Simulation summary

DFT-LDA run on Sn₄Se₅S₃ (Cm), ε_[001] = +4.5%, uniaxial (remark: doubtful) finished: conduction-band effective mass = 0.42 m0
WC run on SnSiGe₂ (R3m) (remark: doubtful) finished: mean density of states in a window of roughly ±0.2 eV centred on EF = 0.066 states/eV per atom
vdW-DF-C09 run on Ru2Cl3Br3 (Amm2) finished: ΔEf = -0.9 eV per atom
PET-MAD-S 1.6 (machine-learned potential) run on InGaAsSb (Pmm2), -1.2% equibiaxial strain in (001) finished: strain energy = 1.999 meV/atom, mean biaxial stress (tension positive) = -0.941 GPa